Calculated properties

Calculations on Si2BP (I-42d) with r²SCAN yield an E_f of -0.20 eV atom⁻¹.